Calculated properties

hexagonal CuGdO$_{2}$ (#194), under biaxial strain of -1% in the (0001) plane
functional: DFT-PBEsol
computed E$_{g}$: 2.12 eV